r²SCAN+rVV10 on r²SCAN geometries run on cubic TiN (titanium(III) nitride) (Fm-3m, No. 225), (100) cleavage with W replacing Ti atoms at the fracture plane, W coverage 2.79 nm⁻², i.e. 1 per 4 surface primitive cells, neutral supercell, 2.12 Å interplanar spacing at the cut, both fracture faces terminated by Ti and N (remark: not checked against measurements) finished: change in rigid work of separation per W atom relative to the pure crystal = 0.17 eV, σ_max of the rigid traction–separation curve (estimated at the r²SCAN peak position) = 35.8 GPa, relative change in peak traction compared with the pure crystal, estimated at the r2SCAN peak opening = 5.5 %